Calculated properties

## TlSb$_{4}$F$_{13}$ [No. 82]
hybrid DFT (HSE06) results
computed E$_{gap}$: 5.98 eV

## CrO$_{3}$ [No. 40], spin polarisation off
DFT (r2SCAN) results
computed E$_{gap}$: 2.39 eV
experimental value: CrO3 (Ama2): optical gap 2.0 eV (crystalline)

## MgLiF$_{3}$ [No. 44]
hybrid DFT (HSE06) results
computed E$_{gap}$: 9.42 eV

## LaRbGeS$_{4}$ [No. 4]
hybrid DFT (HSE06) results
computed E$_{gap}$: 3.40 eV